First-principles data

With optB88-vdW//rev-vdW-DF2, we obtain for the reaction Co(CH3C(O)CHC(CH2)O)(acac)2* → Co(acac)2* + CH3C(O)CHC(CH2)O* on Si-terminated CoSi2(111) (acac: acetylacetonate) (remark: the same calculation in rev-vdW-DF2 missed its lab check; no saddle, as the path falls straight to the products; the top lies below the separated reactants or products) an energy of the proposed path's top above the adsorbed reactant of -0.19 eV.
Calculations on an isolated 1.76 nm thick (100) slab of Pt (Fm3̄m, No. 225) (9 monolayers, 300 K, transport along [001]) with r²SCAN on rescaled PBEsol geometries (remark: not checked against measurements) yield a ballistic conductance per width (Fermi level shifted by -0.2 eV) of 39.7 G₀/nm, a ballistic conductance per width (Fermi level shifted by -0.1 eV) of 38.4 G₀/nm, a ballistic conductance per width (Fermi level shifted by +0.1 eV) of 31.1 G₀/nm and a ballistic conductance per width (Fermi level shifted by +0.2 eV) of 28.8 G₀/nm.
With HISS, we obtain for one added water molecule (whole or as two hydroxyls) in amorphous In-Zn oxide (In:Zn = 1:1) (at a site beside a void where it rests at charge 0 as two hydroxyls, with O bonded to Zn at 1.98 Å, Zn at 2.08 Å, In at 2.32 Å, and O bonded to Zn at 2.03 Å, Zn at 2.03 Å, In at 2.24 Å) (remark: a learned potential made the glass; not checked against measurements, and a related check on crystals missed; one site in one model; includes a lasting rearrangement of the glass) an energy as two hydroxyls less that as the whole molecule of -1.77 eV.
Calculations on the reaction Si-H* + SiH3(NSi2H6) → Si-NSi2H6* + SiH4 on Si(100)-(2×1), with one H on each dimer atom (1.18 nm² cell) with r²SCAN+rVV10 yield a length of the new Si-N bond in the product of 1.75 Å.
With RPBE//rev-vdW-DF2, we obtain for the reaction Me-amd* + N2H4* → HMe-amd* + NH2NH* on Cu(111) (HMe-amd: N,N'-dimethylacetamidine, Me-amd: N,N'-dimethylacetamidinate) (remark: not checked against measurements) a reaction energy (each species adsorbed separately) of 0.16 eV.
Calculations on the gas-phase ion-pair formation e⁻ + InH2(OiPr) → InH2⁻ + OiPr⁺ (rearranged) + e⁻ with ωB97M-V//ωB97X-D3(BJ) (remark: not checked against measurements) yield a thermochemical threshold energy at 0 K of 7.59 eV.
Calculations on the reaction SiH2F* → SiH2* + F* on Si-terminated Mo3Si(110) with RPBE//rev-vdW-DF2 yield an activation barrier from the adsorbed reactant of 0.43 eV.
Calculations on an H atom (neighbours Zn at 1.78 Å (which has 4 O), Zn at 1.84 Å (4 O); nearest O at 2.36 and 2.58 Å) with the most spin in its sphere at an O vacancy holding two H (charge +1; as two H on metals; the missing O was bonded to 2 In, 1 Ga and 1 Zn; nearest metals Ga at 2.1 Å, In at 2.2 Å, Zn at 2.3 Å, In at 2.5 Å and Zn at 3.2 Å) in amorphous InGaZnO4 with LAK on r²SCAN geometries (remark: a learned potential made the glass; the structure isn't a minimum in HSE06; this form is never the stable one in HSE06) yield an isotropic ¹H hyperfine coupling of 718 MHz, a principal ¹H hyperfine value (smallest in size) of 717 MHz, a principal ¹H hyperfine value (middle in size) of 719 MHz and a principal ¹H hyperfine value (largest in size) of 719 MHz.
Calculations on rhenium at the coincidence-lattice interface of copper (111) with the (0001) face of β-phase Si₃N₄ (Γ = 1/0.50 atoms/nm², 9:1 interface supercell, twisted by 0°, Si₃N₄ lattice strained -0.3% and -0.3%) with DFT (PBEsol) (remark: the same calculation in r2SCAN missed its lab check; an idealized interface, with no sites tried inside the Si3N4; the conductor would break within itself first; the fracture surfaces are metastable) yield a Rice-Wang change in the work of separation per solute atom (negative if embrittling) (solute on the Cu fracture surface) of 0.49 eV.
Calculations on a Ta dopant on a Hf site in ferroelectric orthorhombic HfO₂ with r²SCAN with HSE06 band edges (remark: this method missed its lab check on levels) yield a zero phonon line (hole capture at charge 0) of 4.61 eV, a relaxation energy (hole capture at charge 0) of 0.90 eV, a mean phonon energy (hole capture at charge 0) of 76 meV, a lower bound on the Huang Rhys factor (hole capture at charge 0) of 11.9, a classical barrier to nonradiative capture (hole capture at charge 0) of 3.79 eV and an emission width at 300 K (hole capture at charge 0) of 0.65 eV.
Calculations on Zr₃Al₂ (P4₂/mnm, No. 136) (geometry optimized at the r²SCAN level) with DFT (PBEsol) yield a ballistic conductance per area (across the (001) plane) of 0.585 ×10¹⁵ S/m², a ballistic conductance per area (across the (100) plane) of 0.320 ×10¹⁵ S/m², a ballistic conductance per area (across the (110) plane) of 0.313 ×10¹⁵ S/m², a ballistic conductance per area (across the (101) plane) of 0.504 ×10¹⁵ S/m² and a ballistic conductance per area (across the (111) plane) of 0.458 ×10¹⁵ S/m².
With HSE06 on r²SCAN geometries (VASP), we obtain for one P atom replacing one Si atom at the (0001)-plane stacking fault SF(4,1) in SiC (P6₃mc, No. 186) (4H polytype, Zhdanov notation read towards the Si face, charge state +1, referenced to its bulk cubic site on the lower-energy side of the polar fault) (remark: not checked against measurements; uncertain by about 0.005 eV from the potential step across the fault) a site energy (0.3 Å from the fault's middle towards the cation face, in cubic stacking) of 0.103 eV, a site energy (2.2 Å from the fault's middle towards the anion face, in cubic stacking) of 0.035 eV and a site energy (4.7 Å from the fault's middle towards the anion face, in cubic stacking) of -0.004 eV.
Calculations on the reaction RuCpEt(CO)2 → Ru(C5H5)Et(CO)* + CO* (RuCpEt(CO)2 = dicarbonyl(cyclopentadienyl)(ethyl)ruthenium) on bare C54-TiSi2(001) (1.57 nm² cell) with r²SCAN+rVV10 (remark: this method missed its lab check on barriers; a higher saddle may lie on the way; includes a rearrangement of the surface; other bonds change too; the adsorbed molecule has a nearly broken bond; the slab has a lower form) yield an activation barrier (from the adsorbed state) of 0.16 eV.
Calculations on the gas-phase reaction TaF4(OH) → TaF3(OH) + F with a collision-limit estimate on PBE0-D3(BJ) (remark: not checked against measurements) yield a log10 of an upper bound on the high-pressure rate constant in s⁻¹ (200 °C) of -45.0, a log10 of an upper bound on the high-pressure rate constant in s⁻¹ (300 °C) of -34.1 and a log10 of an upper bound on the high-pressure rate constant in s⁻¹ (400 °C) of -26.4.
Calculations on the etch step NF3(g) → F (on 3 Ag) + NF2 (near the surface, with no covalent bond to it) (NF3 breaking its N-F bond) on bare Ag(111) surface (surface area of 1.15 nm² per cell) with r²SCAN+rVV10 (remark: the path was followed in a higher electronic state) yield a zero-point correction to the reaction energy (from the separated reactants to the product) of -0.05 eV.
Calculations on the reaction acac* → CH3C(O)CHC(CH2)O* + H* on Sc/Si-terminated ScSi(010) (axes c < a < b) (acac: acetylacetonate) with rev-vdW-DF2 (remark: the program warned about an electronic state) yield a C-H distance in the transition state (breaking bond) of 1.61 Å, a magnitude of the transition state's imaginary frequency (rigid slab) of 961 cm-1, a net Bader charge on the adsorbate in the transition state of -1.90 e and a zero-point correction to the forward barrier of -0.14 eV.